Calculated properties

* clean MgO(100) slab, I atom (bonded to Si, and to Mg of the surface; one of 2 alike) of intact adsorbed SiH2I2, coverage 0.71 per nm²: r²SCAN ΔSCF on r²SCAN+rVV10 geometries (remark: not checked against measurements) core-level I 3d5/2 binding-energy shift (relative to I bonded to Si in gaseous SiH2I2) -2.76 eV, initial-state part of the I 3d5/2 shift (relative to I bonded to Si in gaseous SiH2I2) -1.65 eV, final-state (screening) part of the I 3d5/2 shift (relative to I bonded to Si in gaseous SiH2I2) -1.11 eV
* subsurface O interstitial at the Rh(211) stepped surface, 1.4 O atoms/nm², most stable site 2.15 to 4.3 Å deep: rev-vdW-DF2 (remark: this method missed its lab check on pure metals) absorption energy (O taken from gaseous H2O minus H2, negative if exothermic) 3.30 eV, energy relative to O on the surface 3.35 eV
* reaction ScCp2Cl* → ScCpCl* + (Cp)* on Al/Sc-terminated Al3Sc(111) precovered with 10.3 H per nm², 2.03 nm² cell: rev-vdW-DF2 (remark: this method missed its lab check on clean surfaces' barriers; DFT didn't follow the whole path; the clean surface's value is doubtful; it binds differently on the clean surface) energy of the transition state less that on the clean surface, both relative to the gas 1.04 eV
* aqueous [Ag(C3H3N2)2]⁻, linear, singlet, ligand bound by 2 ring N; ligand, in any protonation state: imidazole: ωB97M-V/SMD//B3LYP-D4 with 12 explicit outer waters total intrinsic atomic orbital charge on the outer waters -0.34 e
* alpha-aluminum(III) oxide (space group R-3c), technetium atom occupying an aluminum lattice site (Tc(Al)), net spin 2 μB at charge 0 and 1 μB at charge -1: HSE06 + one-dimensional multiphonon theory (remark: such values missed their lab check badly, and real capture can be far faster) direct multiphonon capture cross-section at 300 K (electron capture at charge 0) 4.2e-21 cm², direct multiphonon capture cross-section at 150 K (electron capture at charge 0) 4.2e-21 cm², direct multiphonon capture cross-section at 450 K (electron capture at charge 0) 7.1e-21 cm², direct multiphonon capture coefficient at 300 K (electron capture at charge 0) 7.9e-14 cm³/s, activation energy of the capture cross-section near 300 K (electron capture at charge 0) 0.02 eV
* bare 4H-SiC(11-20), etch step CCl4(g) → CCl3 (on 1 Si) + Cl (on 1 Si), where the CCl3 is held only through its Cl, with no bond from its C to the surface (CCl4 breaking its C-Cl bond), 1.07 nm² cell: rev-vdW-DF2//r²SCAN+rVV10 (remark: not checked against measurements; a far lower form of the product probably exists) reaction energy (from the separated reactants to the product) -0.84 eV
* bare GaN(10-10), etch step (*N)2(*NH)GaBr → the surface without it + GaBr(g) (GaBr leaving; once the site has reacted with 1 HBr), 0.99 nm² cell: r²SCAN+rVV10 (remark: it's only for a move to another site; the saddle covers only part of the step; the saddle may be that of another motion; so low a frequency is only rough) lower bound on the transition state's imaginary frequency 30 cm-1
* amorphous Ga-Zn mixed oxide with a molar Ga-to-Zn ratio of 1:1, O atom (bonded to 2 Ga and 1 Zn; 3.06 Å from the defect) at an O vacancy holding one H (charge +1; as H on metal; the missing O was bonded to 2 Ga and 1 Zn; nearest metals Ga at 1.8 Å, Zn at 2.1 Å, Ga at 2.8 Å, Zn at 2.9 Å and Ga at 3.2 Å): r2SCAN (remark: such values missed their lab check; a learned potential made the glass) quadrupole coupling C_Q of ¹⁷O 6.00 MHz, field-gradient asymmetry η 0.14
* HfZrO4 (space group Pc), Al on Hf's site next to Y on Hf's site, polar orthorhombic phase, Hf and Zr in alternate (001) planes, charge -1, spin 1/2, about C1 symmetry, nucleus: Zr with 7 O at 2.06 to 2.33 Å, 3.62 Å from the atom with the most spin: r²SCAN on HSE06 geometries (remark: this charge is never the stable one; the isotropic part lacks core polarization; in a test radical the isotropic part was over 25% off the all-electron value) axial ⁹¹Zr hyperfine coupling b (A∥ = a + 2b) -0.50 MHz
* cubic AlAs8Ga7 (space group F-43m), tantalum atom occupying a gallium lattice site (Ta(Ga)), an ordered alloy, on the 4a site with 4 As neighbours at a mean 2.46 Å: DD-RSH-CAM (remark: spin-orbit coupling matters here, and is left out; less sure for a partly filled d or f shell) transition level above valence band (+1/0) 0.64 eV, transition level below conduction band (+1/0) 1.07 eV
* tetragonal tin(II) oxide, fluorine–nitrogen complex (F(O)–N(O)), charge 0, atom: F with 4 Sn at 2.30 to 2.44 Å, 3 O at 2.57 to 2.64 Å and 1 N at 2.75 Å, part of the defect: r2SCAN Bader charge of F (ground state) -0.84 e
* amorphous In-Ga mixed oxide with a molar In-to-Ga ratio of 3:1, In atom (bonded to 6 O at 2.08 to 2.34 Å), defect-free, quenched sample 6: r²SCAN with semicore states (remark: such values missed their lab check, which had only other elements; a learned potential made the glass) quadrupole coupling C_Q of ¹¹⁵In 132 MHz
* amorphous oxide with a metal composition of In:Ga:Zn = 2:3:1, In atom (neighbours O at 2.14, 2.16, 2.19, 2.24, 2.29 and 2.56 Å; nearest metal Ga at 2.91 Å), defect-free, quenched sample 5: r2SCAN (remark: not checked against measurements; a learned potential made the glass) initial-state In 1s binding-energy shift (relative to its element's mean in the defect-free film) 0.14 eV
* amorphous In-Zn oxide (In:Zn = 1:2), Zn atom (bonded to 4 O; 3.31 Å from the defect) at an O vacancy with one H 2.9 Å away (charge -1; as H on metal; the missing O was bonded to 4 Zn; the metals nearest to the vacant site are Zn at 1.5 Å, Zn at 1.6 Å, Zn at 1.8 Å, Zn at 2.3 Å and Zn at 3.2 Å): r2SCAN (remark: such values missed their lab check; a learned potential made the glass; it may ionize in a larger cell; metals trap two of the electrons, and in HSE06 such forms are almost never as stable as charge +1) quadrupole coupling C_Q of ⁶⁷Zn 22.8 MHz, field-gradient asymmetry η 0.48
* tetragonal (P42/nmc) HfO2 with Y on 12.5% of the cation sites and W on 6.25% of the cation sites, stress-free, one quasi-random Hf26Y4W2O64 cell: r²SCAN+rVV10 (remark: this method missed its lab check; the tetragonal cell is distorted, and is tetragonal only on average) mean static permittivity (at fixed strain) 28.4, lowest principal static permittivity (at fixed strain) 23.2, middle principal static permittivity (at fixed strain) 30.4, highest principal static permittivity (at fixed strain) 31.6
* clean β2(2×4) reconstruction of GaAs(001), reaction H2O(g) → OH* + H* (dissociative adsorption; OH goes to the Ga atom and H to the As atom) at a threefold atom at the trench's edge and the dimer atom that it bears (bare Ga and bare As), 2.55 nm² cell: r²SCAN+rVV10 (remark: this method missed its lab check on barriers) activation barrier (from the adsorbed state) 1.27 eV, transition-state energy (relative to the separated reactants) 0.39 eV, reverse barrier 1.01 eV
* (101) surface of α-cristobalite SiO2 with 4.9 Q³ silanols per nm², reaction O-AlEt2* + N2O → O-AlEt(OEt)* + N2 (oxidant's insertion; following O-H* + AlEt3 → O-AlEt2* + C2H6; the grafted Al is bonded to one O and one OH of the surface), 1.63 nm² cell: rev-vdW-DF2//r²SCAN+rVV10 (remark: not checked against measurements) activation barrier (from the adsorbed state) 1.33 eV, transition-state energy (relative to the separated reactants) 1.10 eV, reverse barrier (from the adsorbed products) 4.91 eV, overall barrier (largest rise from any state to a later one, desorption included) 1.33 eV
* interface-adjacent O vacancy for o-HfO2(100) on a-SiO2, 4.5 Å into the orthorhombic HfO2 from interface 2, at a site bonded to 3 Hf: HSE06 (remark: one site in one model; shallow levels aren't counted) stable charge with the Fermi level at the VBM of orthorhombic HfO2 2 e, stable charge with the Fermi level at the CBM of orthorhombic HfO2 -2 e
* uncoated rutile-phase GeO2(110), ordered monolayer of the sulfonic acid C10H5F17O3S (R-SO3H → RSO3* + H*, R = 1H,1H,2H,2H-perfluorodecyl, H* on a surface anion), 2.8 molecules per nm², 1 per cell: r²SCAN+rVV10 on rev-vdW-DF2 geometries (remark: this kind of calculation missed its lab check; sensitive to the slab's thickness; such changes were mostly too negative) change in work function on coating (the step in the vacuum level, with no band bending) -1.02 eV
* clean Ge(001)-(2×1) apart from the reaction site, reaction F* + H* → HF(g) (recombinative desorption) at neighbouring atoms of two dimers in one row (Ge-F and Sn-H), 2.56 nm² cell: RPBE//r²SCAN+rVV10 (remark: not checked against measurements) reaction energy (to the separated products) 0.48 eV, reaction energy (to the adsorbed products, before desorption) 0.46 eV, desorption energy of the gaseous product 0.01 eV
* decomposition of SiH2I2* to SiH2I* + I* on the Ni/Si termination of NiSi(111) in the presence of preadsorbed nickel (7.8 atoms/nm²), 1.16 nm² cell: rev-vdW-DF2 (remark: this method missed its lab check on clean surfaces' barriers; the path may rise further; only an estimate, as no saddle converged; further bonds break past the saddle) energy of the transition state relative to the gas-phase reactant -3.69 eV
* oxidation by aqueous H2O2 of the Si–Si bond in silicon modeled as a SiF3–SiH2F cluster, 3 further explicit waters, etchant at 1 mol/L, multistep oxidation: LC-ωPBE-D3(BJ)/SMD//B3LYP-D4 (remark: this method missed its lab check; the change with temperature is unreliable) log10 of the Eyring rate per bond in s⁻¹ (80 °C, 1 mol/L of etchant) 2.5
* hydroxylated monoclinic HfO2 (-111) with terminal and bridging OH densities of 2.3 and 2.3 nm⁻² respectively, reaction O-H* + SiH3Cl → O-SiH3* + HCl (first ligand exchange), 1.31 nm² cell: r²SCAN+rVV10 zero-point correction to the adsorption energy before reaction 0.09 eV
* amorphous oxide with a metal composition of In:Ga:Zn = 1:4:1, O atom (neighbours Ga at 1.85 Å (which has 4 O), Ga at 1.88 Å (4 O), Ga at 1.89 Å (4 O); 2.5 Å from the defect) at an O vacancy holding one H (charge +1; as H on metal; the missing O was bonded to 3 Ga; nearest metals Ga at 1.8 Å, Ga at 2.0 Å, Ga at 2.5 Å, Ga at 3.4 Å and In at 3.6 Å): r2SCAN (remark: not checked against measurements; a learned potential made the glass; without the cell's charged background, about 0.2 eV higher per unit of positive charge; with the core hole its sign may differ) initial-state O 1s binding-energy shift (relative to its element's mean in the defect-free film) 0.90 eV, initial-state O 1s binding-energy shift (relative to the same atom without the defect) 0.52 eV
* amorphous In-Ga oxide (In:Ga = 1:2), O atom (bonded to 3 Ga; 3.93 Å from the defect) at an O vacancy (charge 0; the missing O was bonded to 1 In and 2 Ga; nearest metals Ga at 1.5 Å, In at 1.9 Å, Ga at 2.4 Å, In at 3.2 Å and Ga at 3.6 Å): HSE06 on r²SCAN geometries (remark: such values missed their lab check; a learned potential made the glass) quadrupole coupling C_Q of ¹⁷O 5.79 MHz
* Si(100)-(2×1), with one Br on each dimer atom, one impact of a neutral 50 eV Ar atom, incident at 75° from the normal, on a line that passes 1.18 Å from Br 2.1 Å above the top and 0.66 Å from Br 2.1 Å above the top, slab at 0 K, depths below the host's highest atom, negative above it: r²SCAN molecular dynamics (remark: one trajectory, not a mean) kinetic energy of the projectile (at 164.8 fs) 45.95 eV
* interstitial O near the Si(001)/SiO2 interface, 0.4 Å into the Si from interface 1, bonded to 2 Si at charge +2, bonded to 2 Si at charge -2: HSE06 (remark: one site in one model; one charge is only metastable; includes a wider rearrangement of the stack; its rebonding leaves an atom further out short of a bond; the defect moves or rebonds away from this site; this method missed its lab check) transition level above valence band of Si (0/-1) 3.30 eV, transition level below conduction band of Si (0/-1) -2.17 eV, transition level above valence band of amorphous SiO2 (0/-1) 6.90 eV, transition level below conduction band of amorphous SiO2 (0/-1) 0.57 eV, transition level above valence band of Si (0/-2) 2.29 eV, transition level below conduction band of Si (0/-2) -1.17 eV
* adsorbed Hf monomer at a type-B step (triangular microfacet) on Ru(0001): transition-state theory on PBEsol (remark: the same calculation in r2SCAN+rVV10 missed its lab check on barriers; the search for paths was incomplete; a saddle lies slightly off the traced path) rate per path of descending the step by a hop (25 °C) 1.2e-06 s⁻¹, rate per path of descending the step by a hop (100 °C) 0.0054 s⁻¹, rate per path of descending the step by a hop (250 °C) 79 s⁻¹, rate per path of descending the step by a hop (400 °C) 16000 s⁻¹
* non-crystalline In2O3, O atom (bonded to 3 In; 3.63 Å from the defect) at interstitial H (charge +1; as a hydroxyl; nearest metals In at 2.6 Å, In at 2.7 Å, In at 2.8 Å, In at 2.9 Å and In at 2.9 Å): HSE06 on r²SCAN geometries (remark: such values missed their lab check; a learned potential made the glass) quadrupole coupling C_Q of ¹⁷O 6.14 MHz
* adsorbate-free monoclinic ZrO2(001) surface, ordered monolayer of the phosphonic acid C8H19O3P (R-PO(OH)2 → RPO3H* + H*, R = octyl, H* on a surface anion), 2.48 molecules per nm², 2 per cell: BEEF-vdW on rev-vdW-DF2 geometries (remark: not checked against measurements; the surface may rebuild to a lower form; protons moved, so the layer isn't quite the equation's product; includes a rearrangement of the surface) reaction energy per molecule (from the uncoated surface and the gas, negative if favourable) -3.09 eV
* dissociation equilibrium [Zr(C4H4O6)(H2O)6]²⁺ ⇄ H⁺ + [Zr(C4H4O6)(OH)(H2O)4]⁺ + H2O in aqueous medium, ligand, in any protonation state: L-tartrate: PBE0-D3(BJ)/SMD//B3LYP-D4 with no outer waters and a literature proton hydration energy (remark: the same calculation in ωB97M-V/SMD missed its lab check; the method's mean absolute error on like measurements is 4.1 log units) pKa at 25 °C -0.7
* cubic aluminium arsenide (space group F-43m), Cu on Al's site at the As core of the 90° Shockley partial, Burgers vector 1/6⟨112⟩, line along ⟨110⟩, glide plane (111), core structure: glide set, with the double-period reconstruction, one defect per 16.1 Å of line: HSE06 on r²SCAN geometries (remark: not checked against measurements) most stable charge state (at the core, Fermi level at mid-gap) -2 e, most stable charge state (in the bulk, Fermi level at mid-gap) -1 e, transition level above the bulk valence band (+1/0, in the bulk) 0.08 eV, transition level above the bulk valence band (0/-1, in the bulk) 0.47 eV, transition level above the bulk valence band (-1/-2, in the bulk) 1.05 eV